Computed values

When Co substituting for Si at the Σ9 (221)[1-10] symmetric tilt grain boundary in fluorite CoSi2 (one antisite atom per 1.27 nm², most stable site) is calculated with r²SCAN (remark: a lower, rearranged form isn't counted), the nearest-neighbour Co-Si distance of the antisite atom is 2.31 Å, the nearest-neighbor Co-Co separation around the Co antisite is 2.60 Å, the Bader charge of the Co antisite is 0.05 e, the m_Hirshfeld(Co antisite) is 1.07 μ_B and the Voronoi atomic volume of the antisite Co atom is 11.9 Å3.